Computed values

1. Ru(0001) surface covered by a quarter monolayer of oxygen on hcp sites in a (2×2) pattern, reaction RuCp2 → Ru(C5H5)* + C5H5* (RuCp2 = bis(cyclopentadienyl)ruthenium), 1.01 nm² surface unit cell: rev-vdW-DF2//r²SCAN+rVV10 (remark: not checked against measurements) ΔE, separated reactants → adsorbed products, annealed surface -1.24 eV
2. dissociation of adsorbed Zn(C₂H₅) into adsorbed Zn and C₂H₅ on the Mo(110) surface: rev-vdW-DF2 (remark: this method puts whole depositions too far uphill) reaction energy at infinite separation of the adsorbed species -0.79 eV